transition-state theory on r²SCAN+rVV10 predicts that the reaction O-H* + O-SnCl3* → (O)2SnCl2* + HCl (later ligand exchange; following O-H* + SnCl4 → O-SnCl3* + HCl; the grafted Sn is bonded to one O and one OH of the surface) on a-SiO2 with 4.1 OH/nm² (1.45 nm² supercell) (remark: this method missed its lab check on barriers; one patch of a glass that a learned potential made) has a log10 of the rate coefficient for crossing the barrier, in s⁻¹, at 100 °C of 1.2, a log10 of the rate coefficient for crossing the barrier, in s⁻¹, at 200 °C of 3.5, a log10 of the rate coefficient for crossing the barrier, in s⁻¹, at 300 °C of 5.0 and a log10 of the rate coefficient for crossing the barrier, in s⁻¹, at 400 °C of 6.0.

transition-state theory on HSE06-D3(BJ)//r²SCAN+rVV10 predicts that the reaction Si(SiH3)4(g) → Si(SiH3)3* + SiH3* (dissociative adsorption) at the two atoms of one dimer (bare Si and bare Si) on otherwise H-terminated Si(001)-(2×1) (cell area 2.36 nm²) (remark: r2SCAN+rVV10 missed its lab check on barriers) has a log10 k for the surface reaction of the adsorbed reactant (k in s⁻¹, 400 °C) of 8.9, a log10 k for the surface reaction of the adsorbed reactant (k in s⁻¹, 600 °C) of 9.7, a log10 k for the surface reaction of the adsorbed reactant (k in s⁻¹, 800 °C) of 10.2 and a log10 k for the surface reaction of the adsorbed reactant (k in s⁻¹, 1000 °C) of 10.5.